Simulation summary

| formula | space group | system | method | formation enthalpy [eV] |
|---|---|---|---|---|
| CoTeS2 | No. 166 | neutral point defect Co_S, pure-element reservoirs, 28-atom supercell | PET-OMat-S (machine-learned potential) | 2.01 |